First-principles data

Crystal	Symmetry	Case	Method	Remark	Result	lab value
IrLaSr	P3m1	-	r²SCAN	-	density of electronic states g(E) within roughly 0.2 eV on either side of the Fermi level 0.491 states/eV per atom; ħω_p (directional average) 2.464 eV; ab-plane unscreened plasma frequency 2.404 eV; (ρλ)_avg over directions 34.90 10⁻¹⁶ Ω m²; (ρλ)_ab 40.16 10⁻¹⁶ Ω m²; c-axis resistivity–mean free path product 27.66 10⁻¹⁶ Ω m²	-
Ge2NiZr	P4/nmm	-	GGA-PBEsol	-	compression modulus 134 GPa	-
CaRuNiGa2	I-4m2	-	HSE	-	calculated energy gap 0.00 eV	-
Be2P4PbSn	I-4	-	r²SCAN	-	V/N 20.4 Å^3/atom	-
CNiSr	P4_2/mmc	-	r²SCAN	-	V/N 17.8 Å^3/atom	-
PtSSe	P3m1	at a pressure of 4 GPa	rev-vdW-DF2	-	density of electronic states g(E) within roughly 0.4 eV on either side of the Fermi level 0.250 states/eV per atom	-
Hf3TiCN3	P4/mmm	-	GGA-PBEsol	-	room-temperature resistivity 15.6 μΩ cm	-
AlAu2CdGaS8Zn3	P1	-	GGA-PBEsol	doubtful	average high-frequency dielectric constant 7.255; directionally averaged long-wavelength refractive index 2.693	-
HgMg2SSe2	P3m1	-	r²SCAN	-	V/N 26.1 Å^3/atom	-
Co2Fe	C2/c	+2.4% axial strain along [010] at fixed cross-section	r²SCAN	-	density of electronic states g(E) within roughly 0.2 eV on either side of the Fermi level 0.866 states/eV per atom; spin polarisation near the Fermi level -72.01 %; largest single-site spin moment (m_max) 2.845 Bohr magnetons	-
BaO8PdV2	P-3	ε_biax = +2% in the (11-20) plane, all other strains zero	HSE	-	calculated minimum direct band gap 3.420 eV	-
ordered Mg0.5Zn0.5Rh	Fm-3m	constrained to the MgRh2Si lattice	rMS-RPBEl	-	density of electronic states g(E) within roughly 0.2 eV on either side of the Fermi level 0.600 states/eV per atom; avg. Fermi velocity v_F 5.946 10⁵ m/s	-
B4InNP4	R3m	-	GGA-PBEsol	-	V/N 12.4 Å^3/atom	-
AsSbSn2Sr	C2/m	-	GGA-PBEsol	-	V/N 29.4 Å^3/atom	-
zirconium germanate	Cmmm	ε_biax = -2.25% in the (010) plane, all other strains zero	GGA-PBEsol	-	strain energy per atom 25.09 meV atom⁻¹; half-trace of the in-plane stress tensor (compression negative) -16.84 GPa	-
LiNiPd6Pt4	I4/mmm	-	r²SCAN+rVV10	-	V/N 14.2 Å^3/atom	-
SnTi3Zn2	P4/mmm	-	GGA-PBEsol	-	E_f -0.22 eV/atom	-
BGa2InP4	R3m	ε_biax = -0.5% in the (0001) plane	GFN1-xTB (tight binding)	-	V/N 20.5 Å^3/atom	-
CGaGd3	Pm-3m	-	PET-OMat-S (machine-learned potential)	-	V/N 23.7 Å^3/atom	-
As4Sn3	I-43d	-	PET-OMat-S (machine-learned potential)	without LO-TO splitting	top zone-centre optical mode 216 cm^-1	-
In2Ga2STeSe2	Pm	-	r²SCAN+D3(BJ)	-	crystallographic density D_x 5.098 g cm⁻³; mean nearest-neighbour distance 2.491 angstrom; length of lattice vector a 6.773 angstrom; lattice parameter b 3.893 angstrom; c 8.769 angstrom; β (conventional cell) 104.7 °	-
AgAl2C2Cl8CuO2	P1	-0.75% [010] uniaxial strain	rVV10	without LO-TO splitting	top zone-centre optical mode 2111 cm^-1	-
Ir2MoTi3	Cmmm	-	r²SCAN	-	λ 0.264; mean free path l_e of conduction electrons at 300 K 13.60 nm	-
Hf2Zr2S5Te3	Pm	-	vdW-DF-cx	-	density of electronic states g(E) within roughly 0.4 eV on either side of the Fermi level 0.182 states/eV per atom	-
BiLaO6Sc2	Imm2	-	r²SCAN	-	calculated minimum direct band gap 3.525 eV	-
ordered W0.5Mo0.5Al	Cmmm	-	PET-OMAD-S (machine-learned potential)	-	E_f 0.02 eV/atom	-
WSCl4	P-1	at 0.5 GPa	rVV10	-	lowest optical phonon frequency at Γ (imaginary shown as negative) 48.11 cm^-1	-
Al2CaGaSi	I4mm	constrained to the BaAl2GaSi lattice	HSE	-	lowest optical phonon frequency at Γ (imaginary shown as negative) 94.70 cm^-1	-
AsIMgZn	R-3m	-	rVV10	without LO-TO splitting	top zone-centre optical mode 269 cm^-1	-
MgB2C2	Pnnm	+1.8% shear strain between [010] and [001]	r²SCAN	-	static dielectric constant κ 12.0	-
niobium phosphide	Cmcm	-	PET-OMat-S (machine-learned potential)	-	V/N 15.5 Å^3/atom	-
zinc silicate	I-42m	-	GGA-PBEsol	-	lowest optical phonon frequency at Γ (imaginary shown as negative) 139.5 cm^-1; average high-frequency dielectric constant 3.258; mean κ_lat (T = 300 K) 18.62 W/m-K; lattice thermal conductivity perpendicular to the c axis at 300 K 16.25 W/m-K; directionally averaged lattice thermal conductivity at 300 K without isotope scattering 19.46 W/m-K; directionally averaged long-wavelength refractive index 1.805	Zn2SiO4 (willemite): refractive index = 1.691 (natural mineral)